Simulation summary

Task: estimate the r2SCAN result for Sc2ZnGa in Fm-3m.
Answer: lattice parameter a 6.665 Å, crystal density 5.048 g/cc, average nearest-neighbor distance ⟨dNN⟩ 2.886 Å and average distance from Zn to its 8 nearest neighbors 2.886 Å

Task: estimate the r2SCAN+D3(BJ) result for Sn substituting for Sb in PoSbI in C2/m (1 in 12).
Answer: lattice parameter a 13.97 Å, unit cell dimension b 4.346 Å, lattice parameter c 9.403 Å, avg. dopant–NN distance (5 neighbors) 3.130 Å and ΔV/V (per-atom volumes) -0.162 %

Q: What does r2SCAN give for Au2CuPbTe4 in Fmm2 (remark: doubtful: the k-mesh, or the interpolation on it, may be too coarse)?
A: The lattice parameter a is 8.900 Å and the unit cell dimension b is 8.924 Å.

Q: What does r2SCAN+rVV10 give for P on the Se site (P_Se) (site 2 of 3) in WMoSe3Te in P-6m2 (1-in-18 replacement)?
A: The lattice parameter a is 3.357 Å, the lattice parameter c is 26.63 Å, the avg. dopant–NN distance (3 neighbors) is 2.409 Å and the ΔV/V (per-atom volumes) is -0.717 %.

Q: What does r2SCAN give for SrMg6Al2 in P4/mmm?
A: The lattice parameter a is 4.616 Å and the lattice parameter c is 10.28 Å.

Q: What does PBEsol give for Nd2Ni2Al in Immm (remark: doubtful)?
A: The lattice parameter a is 4.146 Å, the lattice parameter c is 8.543 Å and the shortest interatomic distance d_min is 2.491 Å.

Task: estimate the r2SCAN result for InAu2Sb in P-6m2.
Answer: lattice parameter a 4.349 Å and lattice parameter c 5.592 Å

Q: What does r2SCAN give for Sr2Pt4Ga3Sb in P-4m2?
A: The lattice parameter a is 4.515 Å and the lattice parameter c is 10.11 Å.

Q: What does PBEsol give for Mn3Fe3Co2Ni2 in P4mm (remark: doubtful)?
A: The lattice parameter a is 2.431 Å and the lattice parameter c is 17.56 Å.

Task: estimate the r2SCAN result for TiIrPt in P63/mmc.
Answer: lattice parameter a 4.361 Å, lattice parameter c 5.438 Å, crystal density 16.13 g/cc, average nearest-neighbor distance ⟨dNN⟩ 2.585 Å and shortest interatomic distance d_min 2.518 Å

Q: What does PBEsol give for Au substituting for Cr in L12 CrPt3 in Pm-3m (1 in 8)?
A: The lattice parameter a is 3.873 Å, the avg. dopant–NN distance (12 neighbors) is 2.798 Å and the ΔV/V (per-atom volumes) is 0.856 %.

Task: estimate the r2SCAN result for LaZnAsN in P63mc.
Answer: lattice parameter a 4.010 Å, lattice parameter c 11.79 Å, crystal density 5.931 g/cc, average nearest-neighbor distance ⟨dNN⟩ 2.187 Å and shortest interatomic distance d_min 1.925 Å

Q: What does PBEsol give for a (110) surface slab of Zr8Sn (slab thickness ca. 14 Å, Miller indices {100} referred to the underlying cubic lattice)?
A: The lattice parameter a is 4.268 Å, the unit cell dimension b is 13.62 Å, the average nearest-neighbor distance ⟨dNN⟩ is 3.049 Å and the distance between the outermost atomic planes is 11.15 Å.

Task: estimate the r2SCAN result for TiTaN in P3m1.
Answer: lattice parameter a 3.026 Å and lattice parameter c 4.835 Å

Q: What does r2SCAN give for Cd4SnS3Te2 in R3m?
A: The lattice parameter a is 4.085 Å, the lattice parameter c is 49.93 Å, the crystal density is 6.349 g/cc, the average nearest-neighbor distance ⟨dNN⟩ is 2.836 Å and the shortest interatomic distance d_min is 2.746 Å.

Task: estimate the r2SCAN result for Ti2NAs in R3m.
Answer: lattice parameter a 3.175 Å and lattice parameter c 17.62 Å

Q: What does HSE06 give for ZnTe in P6422?
A: The lattice parameter a is 4.312 Å and the lattice parameter c is 9.736 Å.

Q: What does r2SCAN give for Ba substituting for Sr (8-fold site) in Sr3PdP4 in Immm (1 in 12)?
A: The lattice parameter a is 4.730 Å, the unit cell dimension b is 5.492 Å, the lattice parameter c is 15.29 Å, the avg. dopant–NN distance (8 neighbors) is 3.235 Å and the ΔV/V (per-atom volumes) is 0.978 %.

Q: What does r2SCAN give for Au on the Mo site (Au_Mo) in D019 MoCo3 in P63/mmc (1-in-6 replacement)?
A: The lattice parameter a is 5.081 Å, the lattice parameter c is 4.138 Å, the avg. dopant–NN distance (12 neighbors) is 2.572 Å and the ΔV/V (per-atom volumes) is 1.932 %.

Task: estimate the HSE06 result for RbSnCl3 in P21/m.
Answer: lattice parameter a 5.905 Å, unit cell dimension b 7.360 Å, lattice parameter c 8.518 Å, crystal density 2.920 g/cc, average nearest-neighbor distance ⟨dNN⟩ 2.693 Å and ∠(a, c) of the conventional cell 107.4 deg

Task: estimate the r2SCAN result for Cr substituting for Ti (site 1 of 2) in hexagonal BaTiO3 in P63/mmc (1 in 6).
Answer: lattice parameter a 5.711 Å, lattice parameter c 13.91 Å, avg. dopant–NN distance (6 neighbors) 1.956 Å and ΔV/V (per-atom volumes) -1.121 %

Q: What does PBEsol give for Gd on the Sr site (Gd_Sr) in Sr2CuO3 in Immm (1-in-10 replacement)?
A: The lattice parameter a is 3.447 Å, the unit cell dimension b is 3.906 Å, the lattice parameter c is 12.52 Å, the avg. dopant–NN distance (7 neighbors) is 2.421 Å and the ΔV/V (per-atom volumes) is -0.984 %.

Task: estimate the r2SCAN result for Sn substituting for As (site 3 of 5) in Ga6PAs5 in Pm (1 in 10).
Answer: lattice parameter a 6.927 Å, unit cell dimension b 3.991 Å, lattice parameter c 9.893 Å, avg. dopant–NN distance (4 neighbors) 2.572 Å and ΔV/V (per-atom volumes) 2.136 %

Q: What does r2SCAN give for Mo on the Ta site (Mo_Ta) in wolframite-type ScTaO4 (1-in-4 replacement)?
A: The lattice parameter a is 4.814 Å, the unit cell dimension b is 5.685 Å, the lattice parameter c is 5.127 Å, the avg. dopant–NN distance (6 neighbors) is 1.989 Å and the ΔV/V (per-atom volumes) is -0.344 %.

Q: What does r2SCAN give for Ga6As5Sb in P3m1?
A: The lattice parameter a is 4.051 Å and the lattice parameter c is 20.05 Å.

Task: estimate the r2SCAN result for PdNi2InSb in P3m1.
Answer: lattice parameter a 4.200 Å and lattice parameter c 5.354 Å

Task: estimate the PBEsol result for TiMn2Sb in Fm-3m.
Answer: lattice parameter a 5.995 Å, crystal density 8.617 g/cc, average nearest-neighbor distance ⟨dNN⟩ 2.596 Å and shortest interatomic distance d_min 2.596 Å

Task: estimate the r2SCAN result for Ta substituting for Hf in Hf2CrB6 in P-31m (1 in 6).
Answer: lattice parameter a 5.334 Å, lattice parameter c 3.375 Å, avg. dopant–NN distance (12 neighbors) 2.452 Å and ΔV/V (per-atom volumes) -0.955 %

Q: What does r2SCAN give for AgF2 in I4/mcm?
A: The lattice parameter a is 5.534 Å, the lattice parameter c is 10.83 Å, the crystal density is 5.843 g/cc, the average nearest-neighbor distance ⟨dNN⟩ is 2.048 Å and the shortest interatomic distance d_min is 1.972 Å.
Experiment gives AgF2 (Pbca) a density of 5.942 g/cm³ (293 K).

Q: What does r2SCAN give for Na on the Mg site (Na_Mg) in MgGa4O7 in C2/c (1-in-4 replacement)?
A: The lattice parameter a is 12.63 Å, the unit cell dimension b is 8.966 Å, the lattice parameter c is 5.503 Å, the avg. dopant–NN distance (5 neighbors) is 2.212 Å and the ΔV/V (per-atom volumes) is 2.048 %.

Q: What does r2SCAN give for CaGe3 in I4/mmm?
A: The lattice parameter a is 7.660 Å, the lattice parameter c is 11.31 Å, the crystal density is 5.162 g/cc, the average nearest-neighbor distance ⟨dNN⟩ is 2.718 Å and the shortest interatomic distance d_min is 2.554 Å.

Q: What does r2SCAN+D3(BJ) give for HfZrTaTe6 in Cm?
A: The lattice parameter a is 15.14 Å, the unit cell dimension b is 3.866 Å, the lattice parameter c is 9.541 Å, the crystal density is 7.645 g/cc, the average nearest-neighbor distance ⟨dNN⟩ is 2.837 Å and the ∠(a, c) of the conventional cell is 109.0 deg.